Relaxed structures from a DFT study of these cases:
- Mo(CO)6 adsorbed on α-cristobalite SiO2(101) with 4.9 single silanols per nm²
- the reaction Mo(CO)6 → Mo(CO)5* + CO on α-cristobalite SiO2(101) with 4.9 single silanols per nm²

They can include metastable forms and reference structures, such as a clean host or a free molecule. Learned potentials proposed many of the starting structures, and made any amorphous part.

A slab (C6H16MoO70Si32), relaxed in r2SCAN+rVV10 with the first 40 atoms held:
125
Lattice="12.8567 0 0 -2.0524 12.6918 0 0 0 30" pbc="T T F"
H 7.08 2.814 6
H 3.353 5.987 6
H -0.375 9.16 6
H 8.755 12.333 6
H 1.73 0.184 6.474
H 10.859 3.357 6.474
H 7.132 6.53 6.474
H 3.405 9.703 6.474
O 5.86 1.102 7.332
O 2.133 4.275 7.332
O 11.262 7.448 7.332
O 7.535 10.621 7.332
Si 6.589 2.542 7.355
Si 2.862 5.715 7.355
Si -0.866 8.888 7.355
Si 8.264 12.061 7.355
Si 2.254 0.294 7.843
O 9.266 0.518 7.774
Si 11.383 3.467 7.843
O 5.539 3.691 7.774
Si 7.656 6.64 7.843
O 1.812 6.864 7.774
Si 3.929 9.813 7.843
O 10.942 10.037 7.774
O 0 2.816 7.898
O 9.129 5.989 7.898
O 5.402 9.162 7.898
O 1.675 12.335 7.898
Si 5.232 0.017 8.345
O 2.383 1.84 8.29
Si 1.505 3.19 8.345
O 11.512 5.013 8.29
Si 10.634 6.363 8.345
O 7.785 8.186 8.29
Si 6.907 9.536 8.345
O 4.058 11.358 8.29
O 7.806 2.577 8.414
O 4.078 5.75 8.414
O 0.351 8.923 8.414
O 9.48 12.096 8.414
Si 9.104 1.72 8.846
Si 5.378 4.893 8.85
Si 1.649 8.066 8.849
O 10.409 2.672 8.865
O 6.681 5.848 8.863
O 2.953 9.018 8.865
Si 10.778 11.239 8.85
O -0.773 12.192 8.865
O 5.256 0.619 9.848
O 1.533 3.808 9.837
O 10.659 7 9.828
O 6.955 10.167 9.826
O 8.887 1.141 10.335
O 5.187 4.32 10.343
O 1.437 7.488 10.342
O 10.569 10.673 10.347
O 9.287 5.278 11.244
O 5.501 8.49 11.233
Si 4.628 0.362 11.313
O 0.144 2.106 11.281
Si 0.925 3.525 11.301
Si 10.035 6.711 11.285
Si 6.309 9.892 11.272
O 1.784 11.641 11.3
O 5.295 11.098 11.622
O 3.636 1.574 11.688
O -0.123 4.702 11.672
O 8.996 7.885 11.669
Si 9.444 1.316 11.841
Si 5.722 4.506 11.861
Si 1.983 7.66 11.854
Si 11.095 10.823 11.869
O 10.905 0.65 11.975
O 7.19 3.855 12.023
O 3.451 7.014 12.002
O -0.299 10.163 12.022
O 9.591 2.869 12.258
O 5.853 6.068 12.26
Si 4.98 7.419 12.337
O 2.105 9.214 12.279
O -1.636 12.369 12.327
O 5.791 0.313 12.444
Si 12.422 1.047 12.366
O 2.092 3.539 12.411
Si 8.721 4.232 12.35
O 11.218 6.709 12.387
O 7.465 9.872 12.397
Si 1.22 10.568 12.377
O 8.412 0.554 12.825
Si 3.44 2.73 12.818
O 4.697 3.74 12.833
Si -0.306 5.878 12.764
O 0.967 6.866 12.832
Si 8.797 9.04 12.79
O 10.067 10.035 12.832
Si 5.113 12.224 12.769
O 8.81 4.879 13.835
O 5.196 8.021 13.832
O 12.573 1.641 13.872
O 1.248 11.176 13.882
H 12.353 2.564 14.035
H 4.901 8.92 14.015
O -0.541 5.135 14.203
H 9.683 5.075 14.19
O 4.948 11.484 14.214
H 2.058 11.578 14.21
O 3.345 2.128 14.308
O 8.664 8.428 14.286
H 7.908 7.855 14.452
H 2.585 1.602 14.568
H 5.68 11.598 14.826
O -0.86 8.593 14.867
O 8.288 11.682 14.932
H -0.217 5.586 14.986
C -1.374 9.367 15.529
C 9.152 11.307 15.581
O 1.729 0.346 15.968
C -1.013 12.182 16.278
Mo 10.609 10.661 16.876
C 9.352 9.121 17.399
O 8.648 8.261 17.659
C -0.853 10.052 18.252
C 9.79 11.867 18.315
O -0.082 9.723 19.026
O 9.341 12.53 19.13

A slab (C6H16MoO70Si32), relaxed in r2SCAN+rVV10 with the first 40 atoms held:
125
Lattice="12.8567 0 0 -2.0524 12.6918 0 0 0 30" pbc="T T F"
H 7.08 2.814 6
H 3.353 5.987 6
H -0.375 9.16 6
H 8.755 12.333 6
H 1.73 0.184 6.474
H 10.859 3.357 6.474
H 7.132 6.53 6.474
H 3.405 9.703 6.474
O 5.86 1.102 7.332
O 2.133 4.275 7.332
O 11.262 7.448 7.332
O 7.535 10.621 7.332
Si 6.589 2.542 7.355
Si 2.862 5.715 7.355
Si -0.866 8.888 7.355
Si 8.264 12.061 7.355
Si 2.254 0.294 7.843
O 9.266 0.518 7.774
Si 11.383 3.467 7.843
O 5.539 3.691 7.774
Si 7.656 6.64 7.843
O 1.812 6.864 7.774
Si 3.929 9.813 7.843
O 10.942 10.037 7.774
O 0 2.816 7.898
O 9.129 5.989 7.898
O 5.402 9.162 7.898
O 1.675 12.335 7.898
Si 5.232 0.017 8.345
O 2.383 1.84 8.29
Si 1.505 3.19 8.345
O 11.512 5.013 8.29
Si 10.634 6.363 8.345
O 7.785 8.186 8.29
Si 6.907 9.536 8.345
O 4.058 11.358 8.29
O 7.806 2.577 8.414
O 4.078 5.75 8.414
O 0.351 8.923 8.414
O 9.48 12.096 8.414
Si 9.106 1.719 8.853
O 10.408 2.675 8.864
Si 5.377 4.891 8.853
O 6.679 5.848 8.864
Si 1.651 8.066 8.851
O 2.953 9.021 8.864
Si 10.781 11.239 8.855
O -0.774 12.194 8.863
O 5.238 0.658 9.823
O 1.531 3.84 9.818
O 10.653 7.001 9.826
O 6.913 10.169 9.83
O 5.185 4.309 10.347
O 1.455 7.49 10.347
O 8.92 1.147 10.353
O 10.598 10.675 10.359
O 0.08 2.158 11.215
O 9.171 5.357 11.24
Si 4.58 0.421 11.273
Si 0.853 3.581 11.252
Si 9.976 6.763 11.267
O 5.462 8.526 11.279
Si 6.251 9.941 11.281
O 1.768 11.682 11.279
O 3.548 1.617 11.61
O -0.183 4.775 11.583
O 8.979 7.985 11.606
O 5.244 11.157 11.622
Si 9.398 1.368 11.886
Si 5.657 4.517 11.883
Si 1.929 7.688 11.881
Si 11.07 10.884 11.898
O 10.869 0.76 12.135
O 7.129 3.906 12.13
O 3.399 7.076 12.124
O -0.315 10.276 12.146
O 5.779 6.085 12.249
O 9.518 2.936 12.251
O 2.044 9.246 12.281
O -1.668 12.449 12.281
O 5.757 0.477 12.38
Si 12.415 1.139 12.37
O 2.006 3.612 12.384
Si 8.669 4.304 12.373
O 11.135 6.755 12.398
Si 4.942 7.457 12.388
O 7.419 9.962 12.401
Si 1.232 10.637 12.404
Si -0.396 5.893 12.735
O 8.349 0.588 12.838
Si 3.325 2.751 12.751
O 4.608 3.73 12.828
O 0.874 6.892 12.817
Si 8.744 9.106 12.755
O 10.011 10.106 12.839
Si 5.015 12.298 12.754
O -0.215 1.86 13.818
O 8.883 4.979 13.841
O 5.137 8.095 13.874
O 1.457 11.288 13.881
H 0.685 1.806 14.169
O 2.96 2.047 14.173
H 9.774 4.911 14.207
O -0.691 5.166 14.165
H 6.041 8.083 14.217
O 8.394 8.389 14.174
H 2.368 11.272 14.211
O 4.63 11.63 14.183
H -0.407 4.248 14.255
H 3.387 1.21 14.384
H 8.829 7.554 14.373
H 5.052 10.816 14.469
O 2.84 5.462 14.81
O -0.785 8.511 14.889
C 2.323 6.181 15.53
C 0.03 8.117 15.586
O 3.429 9.766 16.122
C 2.713 8.922 16.407
Mo 1.43 7.41 16.918
C 0.146 5.867 17.364
O -0.561 5 17.588
C 2.766 6.72 18.312
C 0.586 8.585 18.373
O 3.503 6.34 19.097
O 0.126 9.234 19.193

A slab (C6H16MoO70Si32), relaxed in r2SCAN+rVV10 with the first 40 atoms held:
125
Lattice="12.8567 0 0 -2.0524 12.6918 0 0 0 30" pbc="T T F"
H 7.08 2.814 6
H 3.353 5.987 6
H -0.375 9.16 6
H 8.755 12.333 6
H 1.73 0.184 6.474
H 10.859 3.357 6.474
H 7.132 6.53 6.474
H 3.405 9.703 6.474
O 5.86 1.102 7.332
O 2.133 4.275 7.332
O 11.262 7.448 7.332
O 7.535 10.621 7.332
Si 6.589 2.542 7.355
Si 2.862 5.715 7.355
Si -0.866 8.888 7.355
Si 8.264 12.061 7.355
Si 2.254 0.294 7.843
O 9.266 0.518 7.774
Si 11.383 3.467 7.843
O 5.539 3.691 7.774
Si 7.656 6.64 7.843
O 1.812 6.864 7.774
Si 3.929 9.813 7.843
O 10.942 10.037 7.774
O 0 2.816 7.898
O 9.129 5.989 7.898
O 5.402 9.162 7.898
O 1.675 12.335 7.898
Si 5.232 0.017 8.345
O 2.383 1.84 8.29
Si 1.505 3.19 8.345
O 11.512 5.013 8.29
Si 10.634 6.363 8.345
O 7.785 8.186 8.29
Si 6.907 9.536 8.345
O 4.058 11.358 8.29
O 7.806 2.577 8.414
O 4.078 5.75 8.414
O 0.351 8.923 8.414
O 9.48 12.096 8.414
Si 9.107 1.72 8.849
Si 10.775 11.237 8.848
O 10.409 2.676 8.864
Si 5.38 4.893 8.856
O 6.681 5.848 8.863
Si 1.65 8.066 8.853
O 2.953 9.021 8.865
O -0.774 12.188 8.866
O 5.256 0.625 9.841
O 1.521 3.82 9.832
O 10.656 7.013 9.817
O 6.931 10.186 9.819
O 8.924 1.15 10.347
O 10.536 10.649 10.332
O 5.205 4.331 10.361
O 1.457 7.501 10.356
O 9.256 5.311 11.241
O 5.499 8.499 11.221
Si 4.621 0.396 11.305
O 0.138 2.122 11.277
Si 0.885 3.558 11.289
Si 10.004 6.747 11.262
Si 6.275 9.921 11.263
O 1.744 11.692 11.308
O 3.63 1.625 11.638
O -0.15 4.746 11.648
O 8.957 7.921 11.615
O 5.244 11.111 11.618
Si 9.426 1.346 11.873
Si 5.698 4.539 11.894
Si 1.946 7.686 11.889
Si 11.056 10.81 11.854
O -0.33 10.161 11.995
O 10.896 0.724 12.094
O 7.171 3.928 12.127
O 3.425 7.085 12.102
O 9.545 2.903 12.282
O 5.81 6.103 12.281
O 2.046 9.245 12.314
O -1.652 12.366 12.259
O 5.785 0.384 12.425
Si 12.442 1.064 12.382
O 2.057 3.598 12.403
Si 8.72 4.286 12.384
O 11.184 6.79 12.366
Si 4.965 7.475 12.365
O 7.443 9.936 12.378
Si 1.177 10.606 12.361
O 8.378 0.566 12.819
Si 3.388 2.757 12.772
O 4.65 3.761 12.848
Si -0.376 5.908 12.757
O 0.915 6.878 12.838
Si 8.742 9.055 12.755
O 10.04 10.018 12.829
Si 5.074 12.236 12.775
O 8.941 4.969 13.849
O 5.137 8.188 13.821
O 1.301 11.321 13.821
O -0.226 1.7 13.869
H 0.679 1.7 14.211
O 3.044 2.063 14.204
H 9.851 4.951 14.183
O -0.777 5.269 14.195
H 6.036 8.207 14.178
O 8.383 8.346 14.176
O 4.964 11.55 14.239
H 8.715 7.452 14.32
H 4.759 10.609 14.27
H 3.573 1.302 14.46
H -0.37 4.453 14.497
H 1.157 10.781 14.6
O 8.357 11.807 14.765
O 6.774 2.164 14.93
C 7.833 12.506 15.496
C 7.592 1.75 15.611
O 10.985 3.388 16.142
C 10.275 2.535 16.42
Mo 9.001 1.016 16.918
C 5.658 12.158 17.331
O 4.939 11.297 17.536
C 10.351 0.301 18.285
C 8.17 2.166 18.397
O 9.052 12.604 19.051
O 7.716 2.801 19.231

A slab (C6H16MoO70Si32), relaxed in r2SCAN+rVV10 with the first 40 atoms held:
125
Lattice="12.8567 0 0 -2.0524 12.6918 0 0 0 30" pbc="T T F"
H 7.08 2.814 6
H 3.353 5.987 6
H -0.375 9.16 6
H 8.755 12.333 6
H 1.73 0.184 6.474
H 10.859 3.357 6.474
H 7.132 6.53 6.474
H 3.405 9.703 6.474
O 5.86 1.102 7.332
O 2.133 4.275 7.332
O 11.262 7.448 7.332
O 7.535 10.621 7.332
Si 6.589 2.542 7.355
Si 2.862 5.715 7.355
Si -0.866 8.888 7.355
Si 8.264 12.061 7.355
Si 2.254 0.294 7.843
O 9.266 0.518 7.774
Si 11.383 3.467 7.843
O 5.539 3.691 7.774
Si 7.656 6.64 7.843
O 1.812 6.864 7.774
Si 3.929 9.813 7.843
O 10.942 10.037 7.774
O 0 2.816 7.898
O 9.129 5.989 7.898
O 5.402 9.162 7.898
O 1.675 12.335 7.898
Si 5.232 0.017 8.345
O 2.383 1.84 8.29
Si 1.505 3.19 8.345
O 11.512 5.013 8.29
Si 10.634 6.363 8.345
O 7.785 8.186 8.29
Si 6.907 9.536 8.345
O 4.058 11.358 8.29
O 7.806 2.577 8.414
O 4.078 5.75 8.414
O 0.351 8.923 8.414
O 9.48 12.096 8.414
Si 9.107 1.719 8.855
O 10.407 2.676 8.863
Si 5.377 4.892 8.854
O 6.679 5.847 8.863
Si 1.65 8.065 8.854
O 2.953 9.02 8.863
Si 10.781 11.237 8.852
O -0.776 12.196 8.863
O 5.245 0.673 9.815
O 1.52 3.84 9.82
O 10.659 7.005 9.822
O 6.907 10.17 9.832
O 10.601 10.651 10.347
O 8.937 1.144 10.359
O 5.178 4.317 10.351
O 1.454 7.497 10.353
Si 4.552 0.447 11.247
O 0.01 2.231 11.243
O 9.135 5.398 11.234
O 1.713 11.724 11.235
Si 0.826 3.631 11.255
Si 9.958 6.794 11.253
O 5.428 8.556 11.284
Si 6.234 9.961 11.282
O 3.535 1.662 11.561
O -0.171 4.859 11.572
O 8.966 8.031 11.554
O 5.243 11.195 11.612
Si 9.377 1.399 11.899
Si 5.631 4.546 11.89
Si 1.91 7.729 11.892
Si 11.054 10.905 11.883
O 10.841 0.798 12.22
O 9.488 2.975 12.22
O 7.102 3.941 12.154
O 5.746 6.114 12.246
O 3.371 7.107 12.159
O 2.035 9.299 12.243
O -0.336 10.309 12.179
O -1.693 12.484 12.191
O 5.713 0.487 12.372
Si 12.4 1.168 12.379
O 1.979 3.635 12.392
Si 8.646 4.342 12.37
O 11.1 6.802 12.399
Si 4.916 7.491 12.404
O 7.396 9.971 12.411
Si 1.217 10.683 12.385
Si 3.302 2.766 12.727
Si -0.42 5.957 12.741
Si 8.735 9.119 12.733
Si 4.983 12.327 12.744
O 8.309 0.63 12.844
O 4.571 3.761 12.833
O 0.837 6.969 12.837
O 9.98 10.148 12.83
O -0.152 1.81 13.849
O 8.884 5.025 13.831
O 1.486 11.371 13.837
O 5.12 8.129 13.883
H 0.782 1.799 14.112
O 2.939 2.011 14.127
O -0.755 5.212 14.148
O 8.452 8.356 14.142
H 9.766 4.907 14.208
H 8.776 7.451 14.231
H 6.022 8.176 14.222
H 2.4 11.328 14.154
O 4.588 11.651 14.169
H 3.319 1.138 14.279
H -0.323 4.37 14.328
H 5.135 10.938 14.516
O 9.944 2.166 15.19
O -1.532 11.667 15.188
O 6.817 10.405 15.599
C 10.287 1.276 15.816
C 10.408 11.934 15.812
C 7.561 11.125 16.089
Mo 8.824 12.418 17.038
C 12.11 1.041 18.031
C 9.356 0.206 18.329
C 9.408 10.911 18.306
O -0.067 1.774 18.58
O 9.733 10.078 19.013
O 8.514 0.47 19.053

A slab (C6H16MoO70Si32), relaxed in r2SCAN+rVV10 with the first 40 atoms held:
125
Lattice="12.8567 0 0 -2.0524 12.6918 0 0 0 30" pbc="T T F"
H 7.08 2.814 6
H 3.353 5.987 6
H -0.375 9.16 6
H 8.755 12.333 6
H 1.73 0.184 6.474
H 10.859 3.357 6.474
H 7.132 6.53 6.474
H 3.405 9.703 6.474
O 5.86 1.102 7.332
O 2.133 4.275 7.332
O 11.262 7.448 7.332
O 7.535 10.621 7.332
Si 6.589 2.542 7.355
Si 2.862 5.715 7.355
Si -0.866 8.888 7.355
Si 8.264 12.061 7.355
Si 2.254 0.294 7.843
O 9.266 0.518 7.774
Si 11.383 3.467 7.843
O 5.539 3.691 7.774
Si 7.656 6.64 7.843
O 1.812 6.864 7.774
Si 3.929 9.813 7.843
O 10.942 10.037 7.774
O 0 2.816 7.898
O 9.129 5.989 7.898
O 5.402 9.162 7.898
O 1.675 12.335 7.898
Si 5.232 0.017 8.345
O 2.383 1.84 8.29
Si 1.505 3.19 8.345
O 11.512 5.013 8.29
Si 10.634 6.363 8.345
O 7.785 8.186 8.29
Si 6.907 9.536 8.345
O 4.058 11.358 8.29
O 7.806 2.577 8.414
O 4.078 5.75 8.414
O 0.351 8.923 8.414
O 9.48 12.096 8.414
Si 9.106 1.72 8.855
O 10.408 2.675 8.864
Si 5.378 4.893 8.853
O 6.68 5.849 8.864
Si 1.65 8.064 8.853
O 2.952 9.021 8.864
Si 10.78 11.239 8.851
O -0.774 12.194 8.864
O 5.237 0.65 9.83
O 1.512 3.832 9.822
O 10.66 7.013 9.818
O 6.924 10.173 9.827
O 1.457 7.481 10.347
O 10.584 10.665 10.348
O 8.925 1.156 10.36
O 5.192 4.319 10.352
O 9.205 5.334 11.214
O 5.441 8.533 11.244
Si 4.575 0.422 11.281
O 0.093 2.163 11.274
Si 0.852 3.595 11.27
Si 9.982 6.755 11.252
Si 6.248 9.937 11.269
O 1.735 11.698 11.281
O 3.568 1.638 11.622
O -0.181 4.788 11.607
O 8.948 7.951 11.583
O 5.253 11.162 11.608
Si 9.397 1.368 11.897
Si 5.67 4.54 11.885
Si 1.929 7.688 11.883
Si 11.058 10.863 11.882
O 10.867 0.76 12.149
O 7.141 3.932 12.136
O 3.4 7.077 12.13
O -0.329 10.251 12.126
O 5.79 6.109 12.247
O 2.049 9.256 12.25
O 9.515 2.933 12.278
O -1.683 12.422 12.283
O 5.743 0.446 12.401
Si 12.416 1.121 12.403
O 2.028 3.65 12.379
Si 8.687 4.313 12.369
O 11.134 6.784 12.384
Si 4.94 7.476 12.374
O 7.407 9.928 12.399
Si 1.214 10.629 12.39
Si -0.404 5.921 12.749
Si 8.733 9.068 12.736
O 8.336 0.592 12.839
Si 3.339 2.78 12.752
O 4.62 3.762 12.837
O 0.879 6.901 12.827
O 10.002 10.068 12.817
Si 5.018 12.283 12.756
O 8.913 5.033 13.817
O 5.154 8.144 13.845
O -0.213 1.778 13.877
O 1.41 11.265 13.877
H 0.698 1.763 14.205
O 2.952 2.112 14.181
H 9.814 4.981 14.167
O -0.768 5.212 14.17
H 6.046 8.079 14.209
O 8.44 8.339 14.165
H 2.315 11.253 14.218
O 4.666 11.572 14.177
H 8.722 7.42 14.252
H -0.354 4.366 14.368
H 5.123 10.754 14.395
H 3.372 1.296 14.467
O -0.894 8.618 14.805
O 8.346 11.667 14.902
C -1.402 9.34 15.527
C 9.164 11.273 15.595
O 1.745 0.244 16.099
C -1.015 12.087 16.392
Mo 10.571 10.572 16.919
C 9.281 9.033 17.366
O 8.565 8.172 17.584
C -0.933 9.889 18.304
C 9.734 11.753 18.373
O -0.183 9.52 19.081
O 9.274 12.405 19.189

A slab (C6H16MoO70Si32), relaxed in r2SCAN+rVV10 with the first 40 atoms held:
125
Lattice="12.8567 0 0 -2.0524 12.6918 0 0 0 30" pbc="T T F"
H 7.08 2.814 6
H 3.353 5.987 6
H -0.375 9.16 6
H 8.755 12.333 6
H 1.73 0.184 6.474
H 10.859 3.357 6.474
H 7.132 6.53 6.474
H 3.405 9.703 6.474
O 5.86 1.102 7.332
O 2.133 4.275 7.332
O 11.262 7.448 7.332
O 7.535 10.621 7.332
Si 6.589 2.542 7.355
Si 2.862 5.715 7.355
Si -0.866 8.888 7.355
Si 8.264 12.061 7.355
Si 2.254 0.294 7.843
O 9.266 0.518 7.774
Si 11.383 3.467 7.843
O 5.539 3.691 7.774
Si 7.656 6.64 7.843
O 1.812 6.864 7.774
Si 3.929 9.813 7.843
O 10.942 10.037 7.774
O 0 2.816 7.898
O 9.129 5.989 7.898
O 5.402 9.162 7.898
O 1.675 12.335 7.898
Si 5.232 0.017 8.345
O 2.383 1.84 8.29
Si 1.505 3.19 8.345
O 11.512 5.013 8.29
Si 10.634 6.363 8.345
O 7.785 8.186 8.29
Si 6.907 9.536 8.345
O 4.058 11.358 8.29
O 7.806 2.577 8.414
O 4.078 5.75 8.414
O 0.351 8.923 8.414
O 9.48 12.096 8.414
Si 5.376 4.894 8.844
Si 1.653 8.065 8.85
Si 9.102 1.719 8.854
O 10.409 2.67 8.866
O 6.682 5.844 8.865
O 2.953 9.022 8.863
Si 10.779 11.24 8.854
O -0.774 12.192 8.865
O 5.238 0.645 9.832
O 1.529 3.801 9.839
O 10.681 6.976 9.836
O 6.955 10.184 9.82
O 5.151 4.318 10.33
O 1.48 7.477 10.343
O 8.871 1.169 10.355
O 10.578 10.68 10.357
O 5.539 8.464 11.192
Si 4.614 0.403 11.3
O 0.131 2.118 11.307
Si 0.916 3.535 11.305
O 9.302 5.261 11.274
Si 10.063 6.69 11.293
Si 6.302 9.89 11.26
O 1.775 11.68 11.299
O 9.007 7.861 11.638
O 5.269 11.069 11.629
O 3.612 1.608 11.677
O -0.123 4.726 11.659
Si 5.705 4.503 11.835
Si 9.397 1.298 11.881
Si 1.999 7.686 11.863
Si 11.08 10.833 11.89
O 10.876 0.674 11.99
O 7.167 3.829 11.958
O 3.473 7.066 12.081
O -0.301 10.213 12.07
O 5.873 6.063 12.23
O 2.102 9.248 12.242
Si 8.68 4.226 12.347
Si 5.02 7.431 12.333
O 5.807 0.397 12.39
Si 12.39 1.068 12.392
O 9.514 2.843 12.366
O 2.082 3.565 12.419
O 11.228 6.715 12.412
O 7.467 9.876 12.382
Si 1.232 10.603 12.385
O -1.689 12.375 12.365
O 8.385 0.488 12.844
Si 3.428 2.752 12.819
O 4.687 3.765 12.835
Si -0.286 5.884 12.776
O 0.971 6.895 12.826
Si 8.78 9.012 12.751
O 10.057 9.997 12.827
Si 5.048 12.201 12.768
O 8.781 5.002 13.784
O 5.226 8.124 13.797
O 12.537 1.669 13.894
O 1.329 11.201 13.89
H 12.389 2.609 14.044
O -0.439 5.112 14.201
H 6.124 8.088 14.152
O 8.464 8.311 14.193
H 2.207 11.418 14.227
O 4.709 11.492 14.191
O 3.353 2.155 14.31
H 8.762 7.398 14.285
H 4.992 10.578 14.303
H 2.654 1.545 14.561
H 8.635 4.482 14.577
O 8.429 11.717 14.796
O -0.86 8.545 14.89
H -0.19 5.592 14.993
C -1.358 9.338 15.544
C 9.233 11.325 15.504
O 1.784 0.314 15.97
C -0.965 12.156 16.28
Mo 10.626 10.651 16.863
C 9.332 9.14 17.369
O 8.614 8.286 17.618
C -0.876 10.029 18.27
C 9.783 11.88 18.274
O -0.123 9.69 19.059
O 9.32 12.554 19.071

A slab (C5H16MoO69Si32), relaxed in r2SCAN+rVV10 with the first 40 atoms held:
123
Lattice="12.8567 0 0 -2.0524 12.6918 0 0 0 30" pbc="T T F"
H 7.08 2.814 6
H 3.353 5.987 6
H -0.375 9.16 6
H 8.755 12.333 6
H 1.73 0.184 6.474
H 10.859 3.357 6.474
H 7.132 6.53 6.474
H 3.405 9.703 6.474
O 5.86 1.102 7.332
O 2.133 4.275 7.332
O 11.262 7.448 7.332
O 7.535 10.621 7.332
Si 6.589 2.542 7.355
Si 2.862 5.715 7.355
Si -0.866 8.888 7.355
Si 8.264 12.061 7.355
Si 2.254 0.294 7.843
O 9.266 0.518 7.774
Si 11.383 3.467 7.843
O 5.539 3.691 7.774
Si 7.656 6.64 7.843
O 1.812 6.864 7.774
Si 3.929 9.813 7.843
O 10.942 10.037 7.774
O 0 2.816 7.898
O 9.129 5.989 7.898
O 5.402 9.162 7.898
O 1.675 12.335 7.898
Si 5.232 0.017 8.345
O 2.383 1.84 8.29
Si 1.505 3.19 8.345
O 11.512 5.013 8.29
Si 10.634 6.363 8.345
O 7.785 8.186 8.29
Si 6.907 9.536 8.345
O 4.058 11.358 8.29
O 7.806 2.577 8.414
O 4.078 5.75 8.414
O 0.351 8.923 8.414
O 9.48 12.096 8.414
Si 5.372 4.89 8.849
Si 9.108 1.722 8.854
O 10.41 2.676 8.864
O 6.679 5.841 8.865
Si 1.653 8.066 8.85
O 2.953 9.024 8.862
Si 10.779 11.234 8.85
O -0.778 12.195 8.865
O 5.264 0.659 9.824
O 1.507 3.844 9.82
O 10.678 6.991 9.829
O 6.912 10.174 9.828
O 5.127 4.296 10.33
O 1.48 7.493 10.349
O 10.583 10.627 10.335
O 8.948 1.175 10.368
O 9.178 5.369 11.238
O 1.731 11.698 11.221
Si 4.589 0.409 11.263
O 0.087 2.204 11.28
Si 0.861 3.632 11.277
Si 10.009 6.76 11.275
O 5.504 8.517 11.293
Si 6.278 9.939 11.293
O 3.573 1.62 11.596
O -0.148 4.832 11.638
O 9.013 7.989 11.589
O 5.278 11.158 11.649
Si 5.658 4.489 11.846
Si 9.4 1.403 11.906
Si 1.979 7.721 11.874
Si 11.079 10.839 11.861
O 7.127 3.839 11.985
O 3.436 7.081 12.122
O -0.302 10.238 12.095
O 10.871 0.785 12.186
O 5.806 6.051 12.213
O 2.107 9.29 12.234
O -1.664 12.42 12.178
Si 12.434 1.103 12.344
O 9.513 2.963 12.31
Si 8.629 4.319 12.341
O 5.735 0.408 12.402
O 2.047 3.641 12.375
O 11.151 6.751 12.418
Si 4.987 7.435 12.392
O 7.462 9.962 12.392
Si 1.237 10.642 12.353
Si 3.344 2.749 12.733
O 8.344 0.624 12.843
O 4.637 3.711 12.841
Si -0.344 5.962 12.792
O 0.911 6.981 12.833
Si 8.77 9.087 12.758
O 10.041 10.091 12.848
Si 5.036 12.296 12.78
O 8.737 5.096 13.763
O 1.422 11.33 13.818
O -0.095 1.69 13.852
O 5.189 8.024 13.887
H 0.847 1.886 14.012
O 2.909 2.03 14.136
O -0.528 5.265 14.241
H 6.095 8.087 14.213
O 8.438 8.334 14.159
H 2.275 11.2 14.25
O 4.724 11.657 14.237
H 8.775 7.435 14.262
H 3.314 1.184 14.357
H 8.844 4.553 14.554
H 5.441 11.216 14.701
H 0.143 5.402 14.912
O 7.841 11.493 15.036
C 8.583 12.335 15.281
C 10.21 2.391 15.698
O 9.265 3.054 15.692
Mo 11.81 1.186 15.914
C -1.518 12.604 16.305
C -0.031 2.819 16.623
O -0.675 11.889 16.594
O 0.476 3.765 17.022
C 11.153 0.811 17.718
O 10.764 0.592 18.78
